Calculated properties

formula  space group  method  result
CeAg8Se6  R-3  r²SCAN  energy above hull 12 meV/atom; cohesive energy 3.28 eV/atom; density 7.00 g/cm³
Sr3Ge4  Immm  r²SCAN  unscreened plasma energy of free electrons 3.47 eV; least unscreened plasma energy over polarisations 1.95 eV; lowest plasmon 12.67 eV; sunlight absorbed by an opaque piece 56 %; daylight through a 10 nm film 42 %; width of hyperbolic range 0.00 eV
LiTcO4·3H2O  P63mc, hexagonal  r²SCAN+rVV10  mean Bader charge (Li) 0.91 e; mean Bader charge (Tc) 2.59 e; mean Bader charge (O) -1.03 e; mean Bader charge (H) 0.62 e
Tl2CrZr2S6  C2/m  r²SCAN  electron density of states mass 2.2 m_e; effective density of conduction states at 300 K 8.1e+19 per cm³; distance to the next conduction band of its spin 0.06 eV; hole mass 2.4 m_e; hole density of states mass 4.0 m_e; effective density of valence states at 300 K 2e+20 per cm³